With transition-state theory on r2SCAN+rVV10, we obtain for the reaction Si-N + H2O → Si-OH + H-N of one molecule with one Si-N bond in silicon-rich hydrogenated amorphous silicon nitride (SiN:H) with 13% H (modelled as Si52N56H16) (at one 1.73 Å bond picked as typical, with the attacked Si bonded to 1 H, 2 N and 1 Si, and the leaving N to 3 Si at angles of 108° and 127° to the bond) (remark: not checked against measurements; the glass is a bond-switching model; other bonds change too; may be several orders of magnitude too high; the attacked bond doesn't fully break; no tunnelling or back reaction) a log10 of the rate per bond in s⁻¹ (in equilibrium with the gas at 1 bar, 25 °C) of -17.9. With transition-state theory on r2SCAN+rVV10, we obtain for the reaction B-N + H2O → B-OH + H-N of one molecule with one B-N bond in amorphous SiBCN (hydrogen content 8 at.%, cell composition Si28B24N54C8H10) (at one 1.45 Å bond picked for a low transition state, with the attacked B bonded to 3 N, and the leaving N to 1 H and 2 B at angles of 104° and 118° to the bond) (remark: not checked against measurements; the glass is a bond-switching model; other bonds change too; this glass's gap and easiest reactions may be those of defects; may be several orders of magnitude too high; the attacked bond doesn't fully break; no tunnelling or back reaction) a log10 of the rate per bond in s⁻¹ (in equilibrium with the gas at 1 bar, 25 °C) of 1.6. Calculations on the reaction Hf-O + CH3OH → Hf-OCH3 + H-O of one molecule with one Hf-O bond in amorphous HfO2 (at one 2.2 Å bond picked as typical, with the attacked Hf bonded to 8 O, and the leaving O to 3 Hf at angles of 103° and 144° to the bond) with transition-state theory on r2SCAN+rVV10 (remark: not checked against measurements; a learned potential made the glass; other bonds change too; may be several orders of magnitude too high; the search is unsure in glasses with a metal; the attacked bond doesn't fully break; no tunnelling or back reaction) yield a log10 of the rate per bond in s⁻¹ (in equilibrium with the gas at 1 bar, 25 °C) of -70.6. With transition-state theory on r2SCAN+rVV10, we obtain for the reaction Mg-O + H2O → Mg-OH + H-O of one molecule with one Mg-O bond in CaMgSi2O6 in the amorphous state (at one 2.02 Å bond picked for a low transition state and for a low product, with the attacked Mg bonded to 5 O, and the leaving O to 1 Si, 1 Mg and 1 Ca at angles of 88° and 118° to the bond) (remark: not checked against measurements; a learned potential made the glass; other bonds change too; may be several orders of magnitude too high; the search is unsure in glasses with a metal; the attacked bond doesn't fully break; includes a lasting rearrangement of the glass; no tunnelling or back reaction) a log10 of the rate per bond in s⁻¹ (in equilibrium with the gas at 1 bar, 25 °C) of 8.8. Calculations on the reaction Al-O + NH3 → Al-NH2 + H-O of one molecule with one Al-O bond in Al2O3 in the amorphous state (at one 1.82 Å bond picked as typical, with the attacked Al bonded to 5 O, and the leaving O to 3 Al at angles of 118° and 132° to the bond) with transition-state theory on r2SCAN+rVV10 (remark: not checked against measurements; a learned potential made the glass; other bonds change too; may be several orders of magnitude too high; the search is unsure in glasses with a metal; the attacked bond doesn't fully break; no tunnelling or back reaction) yield a log10 of the rate per bond in s⁻¹ (in equilibrium with the gas at 1 bar, 25 °C) of -38.3. Calculations on the reaction Si-H + H2O → Si-OH + H2 of one molecule with one Si-H bond in a-Si:H with 10 at.% H (H12Si108 model) (at one 1.49 Å bond picked as typical, with the attacked Si bonded to H at 1.49, H at 1.49, Si at 2.30 and Si at 2.30 Å, and the leaving H to 1 Si) with transition-state theory on r2SCAN+rVV10 (remark: not checked against measurements; a learned potential made the glass; some cells of the glass have a lower form; may be several orders of magnitude too high; no tunnelling or back reaction) yield a log10 of the rate per bond in s⁻¹ (in equilibrium with the gas at 1 bar, 25 °C) of -21.4. Calculations on the reaction Si-O + NH3 → Si-NH2 + H-O of one molecule with one Si-O bond in amorphous Al2SiO5 (at one 1.66 Å bond picked as typical, with the attacked Si bonded to 4 O, and the leaving O to 1 Si and 2 Al at angles of 106° and 116° to the bond) with transition-state theory on r2SCAN+rVV10 (remark: not checked against measurements; a learned potential made the glass; other bonds change too; may be several orders of magnitude too high; the search is unsure in glasses with a metal; the attacked bond doesn't fully break; no tunnelling or back reaction) yield a log10 of the rate per bond in s⁻¹ (in equilibrium with the gas at 1 bar, 25 °C) of -31.7. Calculations on the reaction Si-O + H2O → Si-OH + H-O of one molecule with one Si-O bond in MgSiO3 in the amorphous state (at one 1.61 Å bond picked as typical, with the attacked Si bonded to 4 O, and the leaving O to 1 Si and 3 Mg at angles of 82°, 99° and 113° to the bond) with transition-state theory on r2SCAN+rVV10 (remark: not checked against measurements; a learned potential made the glass; other bonds change too; may be several orders of magnitude too high; the search is unsure in glasses with a metal; the attacked bond doesn't fully break; no tunnelling or back reaction) yield a log10 of the rate per bond in s⁻¹ (in equilibrium with the gas at 1 bar, 25 °C) of -19.5. Calculations on the reaction P=O + NH3 → P(NH2)-OH of one molecule with one P=O bond in Si32P4O74 supercell representing PSG with Si/P = 8 (at one 1.46 Å bond picked as typical, with the attacked P bonded to O at 1.46, O at 1.55, O at 1.57 and O at 1.58 Å, and the double bond's O to 1 P) with transition-state theory on r2SCAN+rVV10 (remark: not checked against measurements; the glass is a bond-switching model; other bonds change too; no tunnelling or back reaction) yield a log10 of the rate per bond in s⁻¹ (in equilibrium with the gas at 1 bar, 400 °C) of -6.5 and a log10 of the rate per bond in s⁻¹ (in equilibrium with the gas at 1 bar, 900 °C) of -1.5. With transition-state theory on r2SCAN+rVV10, we obtain for the reaction Hf-N + H2O → Hf-OH + H-N of one molecule with one Hf-N bond in amorphous Hf2Si2O5N2 (at one 2.08 Å bond picked as typical, with the attacked Hf bonded to 5 O and 2 N, and the leaving N to 1 Si and 2 Hf at angles of 106° and 122° to the bond) (remark: not checked against measurements; a learned potential made the glass; other bonds change too; may be several orders of magnitude too high; the search is unsure in glasses with a metal; the attacked bond doesn't fully break; no tunnelling or back reaction) a log10 of the rate per bond in s⁻¹ (in equilibrium with the gas at 1 bar, 25 °C) of -14.2. Calculations on the reaction Al-O + H2O → Al-OH + H-O of one molecule with one Al-O bond in amorphous Al3O3N (at one 1.74 Å bond picked for a low transition state, with the attacked Al bonded to 3 O and 1 N, and the leaving O to 3 Al at angles of 117° and 126° to the bond) with transition-state theory on r2SCAN+rVV10 (remark: not checked against measurements; a learned potential made the glass; other bonds change too; the search is unsure in glasses with a metal; the attacked bond doesn't fully break; no tunnelling or back reaction) yield a log10 of the rate per bond in s⁻¹ (in equilibrium with the gas at 1 bar, 400 °C) of 2.5 and a log10 of the rate per bond in s⁻¹ (in equilibrium with the gas at 1 bar, 900 °C) of 3.4. With transition-state theory on r2SCAN+rVV10, we obtain for the reaction Si-O + NH3 → Si-NH2 + H-O of one molecule with one Si-O bond in regular-density glassy SiO2 (structure created by bond switching) (at one 1.61 Å bond picked as typical, with the attacked Si bonded to 4 O, and the leaving O to 2 Si at an angle of 146° to the bond) (remark: not checked against measurements; the glass is a bond-switching model; other bonds change too; may be several orders of magnitude too high; no tunnelling or back reaction) a log10 of the rate per bond in s⁻¹ (in equilibrium with the gas at 1 bar, 25 °C) of -26.0. With transition-state theory on r2SCAN+rVV10, we obtain for the reaction La-O + NH3 → La-NH2 + H-O of one molecule with one La-O bond in LaAlO3 in the amorphous state (at one 2.37 Å bond picked for a low product, with the attacked La bonded to 6 O, and the leaving O to 4 La at angles of 96°, 115° and 138° to the bond) (remark: not checked against measurements; a learned potential made the glass; other bonds change too; the search is unsure in glasses with a metal; the attacked bond doesn't fully break; no tunnelling or back reaction) a log10 of the rate per bond in s⁻¹ (in equilibrium with the gas at 1 bar, 400 °C) of -2.3 and a log10 of the rate per bond in s⁻¹ (in equilibrium with the gas at 1 bar, 900 °C) of 0.6.